4H-SiC(000-1)–H (one H per topmost C) after I substitution at 9.2 sites per nm², removal of one surface atom as SiI4(g), 0.98 nm² cell / RPBE//r²SCAN+rVV10 (remark: not checked against measurements; an upper bound; on the hexagonally stacked one of this polytype's two terraces; this coverage is unstable against its neighbours, or a lower structure was missed) / removal energy (at the easiest site found, with any ligands taken from the surface) -6.59 eV